DFT results

Compound & System & Method & Remark & Thermodynamically stable charge state at E_F = E_VBM of orthorhombic HfO2 [e] & Stable charge state with the Fermi level at the CBM of orthorhombic HfO2 [e] \\
\hline
hydrogen interstitial near the interface between orthorhombic HfO2(100) and amorphous SiO2 & 2.8 Å into the amorphous SiO2 from interface 2, bonded to 1 O at charge +1, bonded to 1 Hf + 1 Si at charge -1 & hybrid DFT (HSE06) & one site in one model; shallow levels aren't counted; its depth differs with its charge & 1 & -1 \\